DFT results

Compound, Case, Functional, Remark, Result
gaseous MnI, name: manganese monoiodide, B2GP-PLYP-D3(BJ)//ωB97X-D3(BJ), "not checked against measurements; probably a little low, as the bonds to iodine come out too short", vertical electron affinity 1.35 eV; anion vertical detachment energy 1.72 eV
gaseous Mo(MeCp)2, name: bis(methylcyclopentadienyl)molybdenum, B2GP-PLYP-D3(BJ)//ωB97X-D3(BJ), not checked against measurements, vertical electron affinity 0.43 eV; adiabatic electron affinity 0.70 eV; anion vertical detachment energy 0.84 eV
gaseous Ru(CO)(NH3), name: ammine(carbonyl)ruthenium, B2GP-PLYP-D3(BJ)//ωB97X-D3(BJ), not checked against measurements; spin-contaminated; an electronic state is unsure, vertical electron affinity 0.51 eV; adiabatic electron affinity 0.63 eV; anion vertical detachment energy 0.63 eV
gaseous Mo(MeCp)(CO)(NO), name: carbonyl(methylcyclopentadienyl)(nitrosyl)molybdenum, ωB97M-V//ωB97X-D3(BJ), not checked against measurements, vertical electron affinity 1.09 eV; adiabatic electron affinity 1.45 eV; anion vertical detachment energy 2.00 eV
gaseous FeBr2(CO), name: dibromo(carbonyl)iron, B2GP-PLYP-D3(BJ)//ωB97X-D3(BJ), not checked against measurements; the double hybrid and the other functionals disagree; spin-contaminated; an electronic state is unsure, vertical electron affinity 1.18 eV
gaseous Nb(OEt), name: ethoxoniobium, B2GP-PLYP-D3(BJ)//ωB97X-D3(BJ), not checked against measurements; spin-contaminated, vertical electron affinity 0.57 eV; adiabatic electron affinity 0.61 eV; anion vertical detachment energy 0.64 eV
gaseous CrO2Br, name: bromodioxochromium, r2SCAN-D4//ωB97X-D3(BJ), not checked against measurements, vertical electron affinity 2.76 eV; adiabatic electron affinity 3.17 eV; anion vertical detachment energy 3.45 eV
gaseous RuI2(CO)3, name: tricarbonyldiiodoruthenium, B2GP-PLYP-D3(BJ)//ωB97X-D3(BJ), "not checked against measurements; probably a little low, as the bonds to iodine come out too short", vertical electron affinity 2.53 eV; anion vertical detachment energy 3.18 eV